DFT results

According to hybrid DFT (HSE06), a La₂SiO₅(10-2) slab (P2₁/c) (O-terminated, with O and O beneath, from the bulk band edges) has a CBM depth below vacuum of 1.31 eV.

According to r²SCAN+U, a (001) slab of barium molybdenum oxide BaMoO₃ (Cm) (Mo-terminated, with BaO₃ beneath, from the bulk band edges) has a CBM depth below vacuum of 4.14 eV.

At the hybrid DFT (HSE06) level, the (101) surface of KNaGdNbO5 (P4/nmm) (ending in half a plane of Na over 2 O, from the bulk band edges) shows a CBM depth below vacuum of 0.23 eV.

At the hybrid DFT (HSE06) level, the (001) surface of K4ThMo4O16 (I41/a) (ending in 2 O over 2 O and 4 O, from the bulk band edges) shows a CBM depth below vacuum of 2.87 eV.